compound; space group; theory; E_form [eV per atom]; measured
Cu2InAlSe4; I-4; r²SCAN+rVV10; -0.63; -
Ca3Ni4B4N3; I4/mmm; r²SCAN; -0.88; -
KAgNb₄P₂S₂₀; P1, #1; HSEsol; -0.78; -
Na₂TeO₃; P2₁/c, #14; HSE06; -1.49; formation enthalpy -1003 kJ/mol, or -1.733 eV/atom